Simulation summary

At the r2SCAN level, ordered Mg$_{0.5}$Zn$_{0.5}$Cu$_{2}$Al (space group P4/mmm) shows a field gradient Vzz (Mg) of -0.27 ×10²¹ V/m², a field gradient's asymmetry (Mg) of 0.00, a quadrupole coupling size (Mg) of 1.31 MHz, a highest NQR line (Mg) of 0.392 MHz, a field gradient Vzz (Cu) of 0.31 ×10²¹ V/m² and a field gradient's asymmetry (Cu) of 0.72.
At the r2SCAN level, Sr$_{2}$Ca$_{5}$Al$_{2}$ (space group Cmce) shows a field gradient Vzz (Sr) of -1.04 ×10²¹ V/m², a field gradient's asymmetry (Sr) of 0.37, a quadrupole coupling size (Sr) of 7.64 MHz, a highest NQR line (Sr) of 1.26 MHz, a field gradient Vzz (Al) of -1.86 ×10²¹ V/m² and a field gradient's asymmetry (Al) of 0.76.
According to r2SCAN+U, Ba$_{3}$Cu$_{2}$RuO$_{9}$ (space group C2/m) has a field gradient Vzz (Cu) of -11.1 ×10²¹ V/m², a field gradient's asymmetry (Cu) of 0.04, a quadrupole coupling size (Cu) of 59.0 MHz, a highest NQR line (Cu) of 29.5 MHz, a field gradient Vzz (Ru) of 6.03 ×10²¹ V/m² and a field gradient's asymmetry (Ru) of 0.04.
At the r2SCAN level, BaPt5Si12 (space group C2/m) shows a field gradient Vzz (Ba) of 5.40 ×10²¹ V/m², a field gradient's asymmetry (Ba) of 0.07, a quadrupole coupling size (Ba) of 30.8 MHz and a highest NQR line (Ba) of 15.4 MHz.
At the r2SCAN level, Sr$_{2}$GdTaO$_{6}$ (space group C2/m) shows a field gradient Vzz (Sr) of -5.42 ×10²¹ V/m², a field gradient's asymmetry (Sr) of 0.59, a quadrupole coupling size (Sr) of 39.9 MHz, a highest NQR line (Sr) of 6.47 MHz, a field gradient Vzz (Gd) of -7.36 ×10²¹ V/m² and a field gradient's asymmetry (Gd) of 0.25.
At the r2SCAN+U level, FeVO$_{4}$ (space group Cmcm) shows a field gradient Vzz (Fe) of -3.04 ×10²¹ V/m², a field gradient's asymmetry (Fe) of 0.98, a field gradient Vzz (V) of 1.11 ×10²¹ V/m², a field gradient's asymmetry (V) of 0.41, a quadrupole coupling size (V) of 1.40 MHz and a highest NQR line (V) of 0.295 MHz.
At the r2SCAN level, PaSc2Co2 (space group Immm) shows a field gradient Vzz (Sc) of -1.70 ×10²¹ V/m², a field gradient's asymmetry (Sc) of 0.11, a quadrupole coupling size (Sc) of 9.07 MHz, a highest NQR line (Sc) of 1.94 MHz, a field gradient Vzz (Co) of 4.60 ×10²¹ V/m² and a field gradient's asymmetry (Co) of 0.97.
At the r2SCAN level, Ba$_{2}$Pt$_{3}$O$_{8}$ (space group C2/m) shows a field gradient Vzz (Ba) of -21.8 ×10²¹ V/m², a field gradient's asymmetry (Ba) of 0.23, a quadrupole coupling size (Ba) of 124 MHz and a highest NQR line (Ba) of 62.6 MHz.